Simulation summary

## rocksalt-structured Ga0.75Sc0.25N with substitutional Lu at a cation fraction of 2.08%, zero stress, one Ga35Sc12LuN48 special quasirandom structure (SQS)
DFT-PBEsol results
remark: the same calculation in r2SCAN+rVV10 missed its lab check
relative energy (wurtzite phase = 0): 425.6 meV per formula unit